crystal; case; theory; remark; Ru 3d5/2 core-level shift with respect to the substrate line [eV]
bare RuAl(110); "surface Ru atom (bonded to 6 Al and 4 Ru, and to O of the adsorbate; 0.1 Å above the adsorbate-free surface's top heavy atom) beside intact adsorbed N2O, coverage 1.00 per nm²"; RPBE ΔSCF on r2SCAN+rVV10 geometries; "its lab check passed, but had no case like this; at best metastable, as a reacted form is lower"; 0.35